DFT results

When rock-salt MnO (Fm-3m) is calculated with r2SCAN+rVV10, the maximum local magnetic moment is 4.16 μB, the saturation magnetization is 0.00 T and the magnetic energy difference ΔE = E$_{other}$ − E$_{FM}$ (lowest-energy other order) is -123 meV per magnetic atom. When it is measured, the ordered moment is 4.79 μB (for Mn).